DFT results

r2SCAN meta-GGA run on tungsten beryllium carbide W2Be10C7 (space group R3m, rhombohedral) finished: mass per unit volume = 6.35 g/cc, energy relative to the most stable decomposition products = 46 meV/atom, atomization energy per atom = 5.86 eV/atom, density of states at the Fermi level = 0.11 per eV per atom
r2SCAN+rVV10 run on KHgAuC3N3 (space group C2/m, monoclinic) finished: mass per unit volume = 5.11 g/cc, energy relative to the most stable decomposition products = 290 meV/atom, atomization energy per atom = 4.68 eV/atom
r2SCAN meta-GGA run on strontium molybdenum oxide SrMo2O7 (space group Pccm, orthorhombic) finished: mass per unit volume = 3.40 g/cc, atomization energy per atom = 5.72 eV/atom
r2SCAN meta-GGA run on tetragonal lanthanum niobate finished: mass per unit volume = 5.78 g/cc, energy relative to the most stable decomposition products = -83 meV/atom, atomization energy per atom = 7.05 eV/atom [experiment: LaNbO4 (monoclinic, C2/c): density = 5.906 g/cm³ (powder, X-ray density, XRD unit cell)]
r2SCAN+rVV10 run on potassium fluoride KF2 (space group R-3m, rhombohedral) finished: mass per unit volume = 2.72 g/cc, energy relative to the most stable decomposition products = 59 meV/atom, atomization energy per atom = 2.90 eV/atom
r2SCAN+U+rVV10 run on FeTcO3 (space group Cc) finished: mass per unit volume = 6.23 g/cc, energy relative to the most stable decomposition products = 43 meV/atom
r2SCAN meta-GGA run on gallium ruthenium oxide GaRuO4 (space group P2/c, monoclinic) finished: mass per unit volume = 6.39 g/cc, energy relative to the most stable decomposition products = 20 meV/atom, atomization energy per atom = 4.87 eV/atom
DFT (PBE) run on gadolinium yttrium oxide Gd2Y4O9 (space group C2/m, monoclinic) finished: mass per unit volume = 6.33 g/cc, energy relative to the most stable decomposition products = 40 meV/atom, atomization energy per atom = 6.98 eV/atom
r2SCAN meta-GGA run on thorium gold germanide ThAu2Ge2 (space group I4/mmm, tetragonal) finished: mass per unit volume = 12.54 g/cc, atomization energy per atom = 4.58 eV/atom, density of states at the Fermi level = 0.31 per eV per atom
r2SCAN+rVV10 run on MnTh2N2 (space group I4/mmm), no spin finished: mass per unit volume = 8.95 g/cc, atomization energy per atom = 5.59 eV/atom, density of states at the Fermi level = 1.266 per eV per atom
r2SCAN+U run on iron chromium chloride FeCr2Cl6 (space group Pnnm, orthorhombic) finished: mass per unit volume = 3.05 g/cc, energy relative to the most stable decomposition products = 23 meV/atom
r2SCAN meta-GGA run on Ni-Pd-Tl compound NiPd6Tl (space group P4/mmm, tetragonal) finished: mass per unit volume = 12.24 g/cc, atomization energy per atom = 4.00 eV/atom, density of states at the Fermi level = 0.75 per eV per atom
r2SCAN meta-GGA run on barium rhenium boride BaRe2B6 (space group Immm, orthorhombic) finished: mass per unit volume = 9.82 g/cc, energy relative to the most stable decomposition products = 224 meV/atom, atomization energy per atom = 6.24 eV/atom, density of states at the Fermi level = 0.25 per eV per atom
DFT (PBE) run on europium palladium antimonide EuPdSb (space group Pnma, orthorhombic) finished: mass per unit volume = 8.77 g/cc, energy relative to the most stable decomposition products = -104 meV/atom, atomization energy per atom = 3.76 eV/atom, density of states at the Fermi level = 1.03 per eV per atom
r2SCAN+U run on KCoO2 (space group C2/c) finished: mass per unit volume = 3.24 g/cc [experiment: KCoO2 (tetragonal, P4/nmm): density = 3.65 g/cm³ (powder, directly measured, not X-ray density)]
DFT (PBE) run on barium copper fluoride BaCuF2 (space group Fm-3m, cubic) finished: mass per unit volume = 5.59 g/cc, energy relative to the most stable decomposition products = 962 meV/atom, atomization energy per atom = 3.89 eV/atom, density of states at the Fermi level = 0.07 per eV per atom
r2SCAN meta-GGA run on Na2PrMn2As3 (space group I4/mmm) finished: mass per unit volume = 4.78 g/cc, energy relative to the most stable decomposition products = 90 meV/atom, density of states at the Fermi level = 0.01 per eV per atom
r2SCAN meta-GGA run on AlAg2BS4 (space group P2221, orthorhombic) finished: mass per unit volume = 4.25 g/cc, energy relative to the most stable decomposition products = 41 meV/atom, atomization energy per atom = 4.02 eV/atom
r2SCAN+U run on cesium iron gold fluoride Cs2FeAuF6 (space group Fm-3m, cubic) finished: mass per unit volume = 5.95 g/cc
DFT (PBE) run on lanthanum rhodium silicide LaRhSi (space group P4/nmm, tetragonal) finished: mass per unit volume = 6.97 g/cc, energy relative to the most stable decomposition products = 24 meV/atom, atomization energy per atom = 5.78 eV/atom, density of states at the Fermi level = 0.59 per eV per atom
DFT (PBE) run on SrWO2N (space group Imma) finished: mass per unit volume = 8.23 g/cc, atomization energy per atom = 6.27 eV/atom, density of states at the Fermi level = 0.22 per eV per atom
DFT (PBE) run on Hf-Ir-Cu compound Hf2Ir5Cu (space group P4/mmm, tetragonal) finished: mass per unit volume = 18.58 g/cc, energy relative to the most stable decomposition products = 12 meV/atom, atomization energy per atom = 7.31 eV/atom, density of states at the Fermi level = 0.59 per eV per atom
r2SCAN meta-GGA run on SnBiSbO6 (space group P312, trigonal) finished: mass per unit volume = 7.34 g/cc, atomization energy per atom = 4.40 eV/atom
r2SCAN+rVV10 run on lead chloride iodide (space group P4/nmm, tetragonal) finished: mass per unit volume = 6.74 g/cc, energy relative to the most stable decomposition products = 15 meV/atom, atomization energy per atom = 3.05 eV/atom
r2SCAN meta-GGA run on barium rhodium selenide Ba3RhSe5 (space group P63/mcm, hexagonal) finished: mass per unit volume = 5.96 g/cc, energy relative to the most stable decomposition products = 124 meV/atom, atomization energy per atom = 4.33 eV/atom, density of states at the Fermi level = 0.07 per eV per atom
r2SCAN+rVV10 run on bismuth indium tin selenide Bi3InSn2Se8 (space group C2/m, monoclinic) finished: mass per unit volume = 6.76 g/cc, energy relative to the most stable decomposition products = 8 meV/atom, atomization energy per atom = 3.26 eV/atom [experiment: density = 6.954 g/cm³ (monoclinic, calculated from X-ray cell)]
r2SCAN meta-GGA run on Co9Ga8Ge2 (space group R-3m), no spin finished: mass per unit volume = 9.00 g/cc, atomization energy per atom = 3.96 eV/atom, density of states at the Fermi level = 0.542 per eV per atom
r2SCAN meta-GGA run on potassium calcium fluoride (space group Pnma, orthorhombic) finished: mass per unit volume = 2.73 g/cc, energy relative to the most stable decomposition products = 1 meV/atom, atomization energy per atom = 4.83 eV/atom [experiment: KCaF3 (Pnma): density = 2.67 g/cm³ (single crystal, laser host, lightly Yb-doped)]
r2SCAN meta-GGA run on Cu2MnGeTe4 (space group I-4) finished: mass per unit volume = 5.70 g/cc, energy relative to the most stable decomposition products = 19 meV/atom, atomization energy per atom = 3.22 eV/atom
r2SCAN meta-GGA run on lithium gallium hydride (space group Imma, orthorhombic) finished: mass per unit volume = 2.17 g/cc, atomization energy per atom = 2.42 eV/atom
r2SCAN meta-GGA run on Ti2LiO4 spinel finished: mass per unit volume = 3.76 g/cc, energy relative to the most stable decomposition products = -14 meV/atom, atomization energy per atom = 6.28 eV/atom, density of states at the Fermi level = 0.27 per eV per atom
DFT (PBE) run on titanium dioxide (space group Im-3m, cubic) finished: mass per unit volume = 1.52 g/cc, atomization energy per atom = 6.86 eV/atom [experiment: TiO2 (phase not stated): density = 4.2 g/cm³ (300 K), cohesive energy = 6.47 eV per atom]